[scalar-relativistic r²SCAN] an isolated pair of neutral Al and Os atoms, lowest electronic state found: energy of the next electron configuration found above the lowest (2.2 Å apart) = 0.52 eV
[GGA-PBEsol] polar orthorhombic (Pca21) HfO2 with Al on 6.25% of the cation sites and compensating vacancies on 1.56% of the O sites, (111) film, +1% biaxial strain, Hf30Al2O63 SQS cell, homogeneous polarization switching via the tetragonal phase (remark: not checked against measurements; the tetragonal structure is distorted): switching barrier = 57.2 meV per formula unit, energy of the reversed state relative to the start, with the dopants left in place = 37.2 meV per formula unit, spontaneous polarization (half the charge switched along c) = 43.2 μC/cm²
[r²SCAN+rVV10+SOC] free-standing 1T-ZrS2 monolayer with O at the S site (remark: such values missed their lab check): transition level above valence band (+2/0) = -0.56 eV, transition level below conduction band (+2/0) = 2.06 eV, transition level relative to the vacuum level (+2/0) = -7.32 eV
[r²SCAN + T-matrix and Boltzmann transport] Si-I, N_{Si} defect, net charge +1 per defect, number density 1 x 10^20/cm^3, scattering by free charge carriers excluded (remark: this method missed its lab check on dopants that give free carriers): lattice thermal conductivity at 300 K (free paths limited by boundaries to 20 nm) = 14.5 W/(m K), lattice thermal conductivity at 300 K (free paths limited by boundaries to 100 nm) = 31.7 W/(m K), lattice thermal conductivity at 300 K (free paths limited by boundaries to 1000 nm) = 61.6 W/(m K)